Simulation summary

r2SCAN+rVV10 gives the point defect Bi_Se (site 2 of 2) in WSSe [P-6m2, hexagonal] (site fraction 1/16) (remark: doubtful: the moment doesn't fit the electron count, so bands are partly filled on this k-mesh) a net spin magnetization integrated over the cell of 0.750 Bohr magnetons and a largest on-site spin moment of 0.091 Bohr magnetons.
LAK gives the (100) surface plane of tetragonal germanium(IV) oxide (9.0 Å thick) a CBM depth below vacuum of 6.21 eV.
WC predicts that the (100) surface of FeCo2Ni [I-4m2] (3.5 Å film) (remark: doubtful: it includes the strain energy of another functional's geometry) has an E_surf of 3.15 J/m².
r2SCAN meta-GGA predicts that the (11-20) surface of Hg2Zn3S4Se [R3m] (4.0 Å film) has an E_surf of 0.26 J/m².
GGA-PBE gives a (11-20)-oriented film of molybdenum monocarbide (around 7 angstroms thick, outermost carbon swapped out for germanium) a N(E) within ~0.2 eV of EF of 0.636 states/eV per atom.
GGA-PBE gives W substituting for Zr (site 2 of 2) in HfZr2TiN4 [P2/m] (1 in 8) (remark: doubtful: it includes the strain energy of another functional's geometry) a ΔE_sub of 3.47 eV.
r2SCAN+rVV10 predicts that TaSSe [P3m1, trigonal] (remark: doubtful) has a N(E) within ~0.4 eV of EF of 0.607 states/eV per atom.
DFT-LDA gives a neutral Al-on-In antisite (6-fold site) in In2GaAlO6 [Cm] (30-atom cell, from the pure elements) (remark: doubtful: it includes the strain energy of another functional's geometry) a defect formation enthalpy ΔHf of -3.09 eV.